First-principles data

Calculations on the (0 1 0) Ag2H2F5 surface in Immm, No. 71 (film 7.2 angstroms in thickness) with r2SCAN+SOC yield a density of electronic states g(E) within roughly 0.2 eV on either side of the Fermi level of 0.567 states/eV per atom.
Calculations on Rb2CaSn2Se4 in C2/m, No. 12 with r2SCAN yield a min. internuclear distance of 2.625 angstrom.
Calculations on the (1 1 0) Fe2IrAl3 surface in P4/mmm, No. 123 (film 8.2 angstroms in thickness) with HSE06 (remark: doubtful) yield a work function of 4.66 eV.
Calculations on Ga2S2Te in R-3m, No. 166 with LDA (VWN) yield a density of electronic states g(E) within roughly 0.2 eV on either side of the Fermi level of 0.245 states/eV per atom.
Calculations on a neutral missing Se atom (VSe) (site 1 of 2) in Cd5ZnSe2Te4 in P3m1, No. 156 (48-atom cell, μi = μi(pure element)) with r2SCAN+rVV10 yield a ΔEf of 2.99 eV.
With r2SCAN, we obtain for the (0 1 0) Ba6Mg5Ag surface in Cmmm, No. 65 (film 9.0 angstroms in thickness) an average nearest-neighbor distance of 3.650 angstrom, a z_max − z_min of the slab's atomic positions of 6.175 angstrom and a min. internuclear distance of 3.613 angstrom.
With PBEsol, we obtain for a (001)-oriented film of PtCu2 (approximately 11 Å thick, with Ag on the outermost Cu sites) a work function of 5.17 eV.
With HSE06, we obtain for ordered Cs1.5Rb0.5CaH4 in Amm2, No. 38 an electron band mass of 0.70 mₑ.
Calculations on Ru substituting for V in V2GaC in P63/mmc (1 in 16) with PET-OMAD-S (machine-learned potential) yield a ΔE_sub of 1.42 eV.
Calculations on the (11-20) Bi2AsS surface in R-3m, No. 166 (film 6.0 angstroms in thickness) with r2SCAN (remark: doubtful) yield a density of electronic states g(E) within roughly 0.2 eV on either side of the Fermi level of 0.397 states/eV per atom.
With PBEsol, we obtain for W substituting for Mo (WMo) in ScHfMo4 in F-43m, No. 216 (sublattice concentration 1/16) a density of electronic states g(E) within roughly 0.4 eV on either side of the Fermi level of 0.799 states/eV per atom.
Calculations on Cl substituting for S (site 2 of 3) in Mo3ReS6Te2 in Pmm2 (16.7% Cl) with rev-vdW-DF2 yield a density of electronic states g(E) within roughly 0.4 eV on either side of the Fermi level of 0.267 states/eV per atom.
With r2SCAN+SOC, we obtain for Ti substituting for Sc (TiSc) in ScZr3Co8 in R3m, No. 160 (sublattice concentration 1/4) a density of electronic states g(E) within roughly 0.4 eV on either side of the Fermi level of 1.216 states/eV per atom.
Calculations on the (0 1 0) K2CuNbSe4 surface in Fddd, No. 70 (film 6.7 angstroms in thickness) with HSE06 yield an ionization energy of 5.10 eV.
With HSE06, we obtain for TiW2CrN2 in P4mm, No. 99 a computed band gap Eg of 0.00 eV.
With MACE-MPA-0 (machine-learned potential), we obtain for Si2GeO6 in Ima2, No. 46 a mean atomic volume of 14.3 Å^3/atom.